Simulation summary

formula; symmetry; system; theory; remark; formation energy [eV/atom]
Au2CdGeS4; Pmn2_1; -; DFT-r2SCAN; -; -0.31
Y3TiCo8; R3m; -; SevenNet-l3i5 (machine-learned potential); -; -0.22
Mo2STe3; Pm; -; vdW-DF; doubtful: it includes the strain energy of another functional's geometry; -0.30
Sc2InGaO6; R3; R3-ordered, unlike-pair fraction 67%; DFT-PBEsol; -; -2.63